Calculated properties

Ca vacancy in CaSi2 [R-3m] was studied in r2SCAN (remark: this method missed its lab check on diffusion in compounds), where its migration barrier in the basal plane equals 1.22 eV and its activation energy for diffusion in the basal plane (formation + migration), stoichiometric crystal at 300 °C equals 2.21 eV.
Within r²SCAN+rVV10, the etch step (*O)2(*S)SiF + HF(g) → (*O)2SiF2 + *SH (HF breaking the Si-S back bond; S in place of one of the site's O neighbours) on α-cristobalite SiO2(101) with 4.9 single silanols per nm² (1.63 nm² cell) is found to have a ZPE correction to E_a (adsorbed state → TS) of -0.12 eV, a zero-point energy correction to the TS energy with respect to the isolated reactants of -0.03 eV, a ΔE_ZPE of adsorption into the pre-reaction state of 0.08 eV and a ZPE correction to the reaction energy (separated reactants → product) of 0.05 eV.
Within r²SCAN+rVV10, CF3CH2OH(ads) on clean Cu(111) (not dissociated, surface concentration 1.14E14 cm-2) is found to have a Q_Bader(adsorbate), net of -0.03 e and a ΔWF on adsorption of -0.64 eV.
Within r2SCAN, an additional N atom in a-Ti37Al27C36 (in one cell, at the highest saddle of the easiest endless path, with nearby atoms Al 1.81, Al 1.89, Ti 1.89 Å away, without zero-point energy) (remark: not checked against measurements; for H in metallic glasses such barriers are mostly above the measured ones; a learned potential made the glass) is found to have an activation energy for permeation per atom relative to N2 gas of -0.77 eV and an E_a for diffusion of 1.85 eV.